First-principles data

| crystal | space group | case | theory | theoretical E$_{g}$^dir [eV] | measured |
|---|---|---|---|---|---|
| zinc-blende CdTe | F-43m | -3% biaxial strain in the (001) plane, other dimensions held | PBEsol | 0.788 | unstrained CdTe (zincblende, F-43m): band gap = 1.56 eV (300 K) |
| Ge2 Mg1 N4 Pb1 | Cm | at 2 gigapascals | revTPSS | 1.357 | - |